DFT results

With optB88-vdW//rev-vdW-DF2, we obtain for cleavage of hydrogen from surface-bound NH₃, with NH₂ and H both staying adsorbed, on NbSi₂(10-12) terminated by silicon (remark: not checked against measurements) a reaction energy with each species adsorbed separately of -0.82 eV.
Calculations on Al in place of Zr at the 180° domain wall on (100) in polar orthorhombic (Pca21) ZrO2 (with the tetragonal pattern reversed and the polar layers in register, charge -1, defect at (0, 0, 0) of the non-polar parent's cell, one defect per 51 Å² of wall) with HSE06 on r2SCAN+rVV10 geometries (remark: not checked against measurements; uncorrected for its images' field, which can attract the wall) yield an absolute difference in defect energy between the two domains of 0.009 eV.
With ωB97M-V/SMD//B3LYP-D4 with no outer waters, we obtain for [Ti(C₂H₃O₂)(OH)₃(H₂O)] in aqueous solution (distorted octahedral, singlet, ligand bound by 2 carboxyl O; ligand, in any protonation state: acetate) a lowest Wiberg bond index (WBI) among the Ti–carboxyl O bonds of 0.30, a maximum Ti–O(carboxyl) Wiberg bond index (WBI) of 0.38, a minimum Ti–OH Wiberg bond order of 0.97, a maximum Ti–OH Wiberg bond index of 1.00 and a Ti–OH2 Wiberg bond index of 0.23.
With DFT-PBEsol, we obtain for HfO₂:Sr (Pca2₁, 3.12% cation-site substitution, 1.56% of O sites vacant for charge balance) ((001) film at +3% biaxial strain, one quasi-random Hf31SrO63 cell, single domain, axis 1 the long one and 3 along the polarization as counted from fluorite) (remark: not checked against measurements) an elastic tensor component C44 of 76 GPa, an elastic tensor component C55 of 33 GPa and an elastic tensor component C66 of 83 GPa.
Calculations on a single Al adatom on monolayer MoS₂ with r2SCAN+rVV10 (remark: this method missed its lab check on barriers; may depend on the cell and k-mesh) yield a surface migration energy by the hopping mechanism, easiest direction of 0.202 eV.
With DFT (LDA), we obtain for NaCl-type GaN with Lu substituting 41.7% of the cations (stress-free, one quasi-random Ga28Lu20N48 cell) (remark: the same calculation in r2SCAN+rVV10 missed its lab check) a total energy difference with respect to the wurtzite phase of 281.6 meV per formula unit.
With LAK on r2SCAN geometries, we obtain for an O atom (bonded to 2 In and 2 Ga; 3.21 Å from the defect) at an O vacancy (charge 0; the missing O was bonded to 3 In and 1 Ga; nearest metals Ga at 1.8 Å, In at 1.8 Å, In at 2.2 Å, In at 2.5 Å and Ga at 3.3 Å) in a-In-Ga-O (cation ratio In:Ga = 1:1) (remark: such values missed their lab check; a learned potential made the glass) a ¹⁷O quadrupolar coupling constant C_Q of -1.95 MHz.
Calculations on the In(OH)₂⁻ + OH channel of dissociative attachment to In(OH)₃ in the gas phase with r2SCAN-D4//ωB97X-D3(BJ) (remark: not checked against measurements) yield a 0 K thermochemical limit for the reaction of 1.05 eV.
Calculations on the gas-phase ion-pair formation e⁻ + NMe2Pr → (CH3)2NCH2CH2⁺ (rearranged) + CH3⁻ + e⁻ (parent molecule: N,N-dimethylpropylamine) with PBE0-D3(BJ)//ωB97X-D3(BJ) (remark: not checked against measurements) yield a 0 K thermochemical limit for the reaction of 8.46 eV.
With r2SCAN+rVV10, we obtain for one Ti atom on free-standing monolayer 1T-ZrS2 with two S vacancies, one in each face and as close as they can be (at the transition state for passing through) an absolute out-of-plane displacement from the sheet mid-plane of 0.11 angstrom, an atoms-in-molecules (AIM) charge on Ti of 1.07 e, a shortest titanium–sulfur distance of 2.39 angstrom, a shortest titanium–zirconium distance of 2.97 angstrom and a sheet deformation energy of 1.56 eV.
With optB86b-vdW, we obtain for a parallel bilayer of PtS2 on HfS2 midway between AbC AbC and AbC BcA stacking (sites lettered from the bottom, anions in capitals, strained to a common lattice) (remark: not checked against measurements; sensitive to the choice of valence shells) an energy difference ΔE from the AbC AbC configuration of 31.89 meV per unit cell and an interlayer separation measured between the facing planes of atoms of 3.053 angstrom.
Calculations on CoI(ads) on CoSi(100) with Co/Si termination with rev-vdW-DF2 yield a d(Co_ads–Si_surf), shortest of 2.18 angstrom, a shortest Co(adsorbate)–Co(surface) bond length of 2.48 angstrom, a d(I_ads–Co_surf), shortest of 2.60 angstrom and a Co–I bond length in the adsorbate of 2.52 angstrom.
With r2SCAN + T-matrix and Boltzmann transport, we obtain for hydrogen substituting for oxygen in monoclinic HfO₂ (threefold O site, charge -1, H relaxed off the site, no free-carrier scattering, 1e20 defects/cm³, averaged over directions) (remark: this method missed its lab check on dopants that give free carriers; the defect's scattering is probably a little low; the change in the bonds probably reaches beyond the atoms calculated; the host's anharmonic force constants fit less well than usual) a LTC at 300 K with the defect modelled solely by changes in interatomic force constants of 9.85 W m⁻¹ K⁻¹.
Calculations on a Ga atom (bonded to 4 O; 2.92 Å from the defect) at interstitial H (charge -1; as H on metal; nearest metals In at 1.8 Å, In at 2.1 Å, Ga at 2.9 Å, In at 3.0 Å and Ga at 3.4 Å) in amorphous oxide with a metal composition of In:Ga:Zn = 2:3:1 with HSE06 on r2SCAN geometries (remark: such values missed their lab check; a learned potential made the glass; usually not the lowest form at this charge) yield a ⁷¹Ga quadrupolar coupling constant C_Q of 12.8 MHz.
With r2SCAN ΔSCF on r2SCAN+rVV10 geometries, we obtain for an N atom (in C4H12NSi; bonded to 2 C and Si, and to Ti of the surface) of the adsorbed product of the step SiMe2(NMe2)2 → SiMe2(NMe2)* + NMe2* on bare (100) face of TiN (coverage 0.86 per nm²) (remark: its lab check passed, but had no case like this; the product may have lower forms) an initial-state contribution to the N 1s core-level shift relative to the substrate peak of 0.80 eV.
With detailed balance with unit sticking on RPBE//rev-vdW-DF2, we obtain for C₂H₂ on (010)-oriented NiSi with a mixed Ni/Si terminating layer (crystal axes chosen so that b < a < c) (remark: the same calculation in rev-vdW-DF2 missed its lab check on binding energies) a base-10 logarithm of the desorption rate constant in s⁻¹ at 200 °C of -4.9, a base-10 logarithm of the desorption rate constant in s⁻¹ at 300 °C of -1.1 and a base-10 logarithm of the desorption rate constant in s⁻¹ at 400 °C of 1.6.